Task: estimate the DFT (r2SCAN) result for Rh4PtGa5 (space group P4/mmm).
Answer: enthalpy of formation -0.67 eV atom⁻¹

Task: estimate the DFT (r2SCAN) result for BiTe4Tl5 (space group C2/m).
Answer: enthalpy of formation -0.32 eV atom⁻¹

Task: estimate the hybrid DFT (HSE06) result for Al3As2InSb2 (space group P1).
Answer: enthalpy of formation -0.37 eV atom⁻¹

Q: What does DFT (LDA) give for Co11Pd3 (space group P3m1) (remark: doubtful: it includes the strain energy of another functional's geometry)?
A: The enthalpy of formation is 0.09 eV atom⁻¹.

Q: What does SCAN+rVV10 give for Mg2S2SeZn (space group Cmc21) (remark: doubtful: it includes the strain energy of another functional's geometry)?
A: The enthalpy of formation is -1.37 eV atom⁻¹.

Q: What does optPBE-vdW give for FeMnPtTi (space group F-43m) (remark: doubtful: it includes the strain energy of another functional's geometry)?
A: The enthalpy of formation is -0.39 eV atom⁻¹.

Task: estimate the vdW-DF3-opt2 result for AlInB8P6Sb4 (space group Pm) (remark: doubtful: it includes the strain energy of another functional's geometry).
Answer: enthalpy of formation 0.09 eV atom⁻¹

Q: What does GAM give for Al3Ir6Nb2Si (space group I4mm)?
A: The enthalpy of formation is -0.85 eV atom⁻¹.

Experimentally, Au3Cu (phase not stated) has a formation enthalpy of -16.1 kJ/mol (298 K).
Q: What does hybrid DFT (HSE06) give for Au3Cu (space group P63/mmc) (remark: doubtful: it includes the strain energy of another functional's geometry)?
A: The enthalpy of formation is -0.04 eV atom⁻¹.

Q: What does PET-OMat-S (machine-learned potential) give for Ag4Al3 (space group R-3m)?
A: The enthalpy of formation is -0.03 eV atom⁻¹.

Task: estimate the SevenNet-l3i5 (machine-learned potential) result for Cs2F4H2Si (space group C2/m).
Answer: enthalpy of formation -2.21 eV atom⁻¹

Task: estimate the WC result for LaY3Lu2N6 (space group C2) (remark: doubtful: it includes the strain energy of another functional's geometry).
Answer: enthalpy of formation -2.04 eV atom⁻¹

Task: estimate the GAM result for Ag7Sn3 (space group C2/m).
Answer: enthalpy of formation -0.05 eV atom⁻¹

Task: estimate the DFT (PBEsol) result for LaRu (space group P63/mmc).
Answer: enthalpy of formation -0.10 eV atom⁻¹

Q: What does DFT (LDA) give for AgCuHgS2Se2Sn (space group P1) (remark: doubtful: it includes the strain energy of another functional's geometry)?
A: The enthalpy of formation is -0.27 eV atom⁻¹.

Task: estimate the hybrid DFT (HSE06) result for AuIr2Si2 (space group I4/mmm) (remark: doubtful: it includes the strain energy of another functional's geometry).
Answer: enthalpy of formation -0.59 eV atom⁻¹

Q: What does hybrid DFT (HSE06) give for Ga2MnO4 (space group Fd-3m) (remark: not the ground state)?
A: The enthalpy of formation is -2.02 eV atom⁻¹.

Task: estimate the DFT (r2SCAN) result for NbO12TaY5 (space group C2).
Answer: enthalpy of formation -3.67 eV atom⁻¹

Task: estimate the MACE-MPA-0 (machine-learned potential) result for Cu2Zn3HgB2Se8 (space group C2).
Answer: enthalpy of formation -0.32 eV atom⁻¹

Task: estimate the hybrid DFT (HSE06) result for IrAsTe (space group Pca21) (remark: doubtful: two programs disagree under PBEsol).
Answer: enthalpy of formation -0.66 eV atom⁻¹

Task: estimate the rVV10 result for a 2D slab of CrCu2S4 (space group P-42m) (1L nanosheet).
Answer: enthalpy of formation -0.39 eV atom⁻¹

Task: estimate the DFT (PBEsol) result for As5Sb3Sc10Se2 (space group Pm).
Answer: enthalpy of formation -1.34 eV atom⁻¹

Q: What does PET-OMat-S (machine-learned potential) give for Ga3Mg2Ni (space group Cmcm)?
A: The enthalpy of formation is -0.23 eV atom⁻¹.

Q: What does DFT (LDA) give for Al2B3GaIn2P8 (space group P222) (remark: doubtful: it includes the strain energy of another functional's geometry)?
A: The enthalpy of formation is -0.16 eV atom⁻¹.